Computed values

KSmAg6Sc3NbO12 [P312]; r²SCAN; mass density: 5.78 g/cc
V₆AsP [Pm-3], double counting: fixed, bands: r2scan, kelvin: 600; r2SCAN+DMFT at 600 K with a fixed double counting, paramagnetic; E_g (DMFT, paramagnetic): 0.0 eV; correlation-induced mass enhancement calculated with DMFT: 1.20; linear specific-heat coefficient γ (DMFT, per f.u.): 7.6 mJ/(mol K²); largest screened local moment along one axis from paramagnetic DMFT: 0.10 Bohr magnetons; highest DMFT-calculated instantaneous local moment along the quantization axis: 1.80 Bohr magnetons
AuCu₂Ge [Pmma]; r²SCAN; mass density: 10.42 g/cc; decomposition energy ΔE_d (compound minus competing phases): 29 meV/atom; atomization energy per atom: 3.78 eV per atom
K₆RbCs₂P₃ [P-3m1], (10-12) facet; r²SCAN (remark: may be polar); specific surface energy: 0.25 J m⁻²
ZnSi3P2 [C2]; LAK; modulus of elasticity in shear: 65 GPa; E-modulus: 159 GPa
PdFeRe₂ [P-6m2]; r²SCAN; modulus of elasticity in shear: 101 GPa; E-modulus: 269 GPa
ZrTiCr2Ge2 [I4mm], (110) surface; r²SCAN; specific surface energy: 1.62 J m⁻²
ordered MgSe₀.₇₅S₀.₂₅ [R3m]; diffusion Monte Carlo on cohesion (with LDA's fixed nodes); E_coh (DMC): 3.66 eV per atom